BaMgBO3F (P-6, No. 174)
functional: GGA-PBEsol
formation energy: -3.01 eV/atom